crystal	space group	case	functional	surface energy [J/m²]
VZn6 intermetallic	#225	(311) face	r²SCAN+rVV10	1.5